Simulation summary

free-standing (001) slab of polar orthorhombic (Pca21) HfO2 with 6 cation layers, polar axis [001], (1×2) surface cell of 52 Å² with 2 × (OH⁻ adsorbed on the P+ surface, H⁺ on the P− surface) and 2 Lu_Hf + 1 V_O, dopants at the slab center by r2SCAN+rVV10 (remark: not checked against measurements) => solution energy (taking up bixbyite Lu2O3 and giving off monoclinic HfO2) -0.092 eV per Lu